First-principles data

MnNi₃Cu₄ (C2/m) by r²SCAN => magnetization M 0.00 μB/atom
dicesium hexachloroplutonate (Cs₂PuCl₆) (P3̄m1) by r2SCAN+U => magnetization M 0.44 μB/atom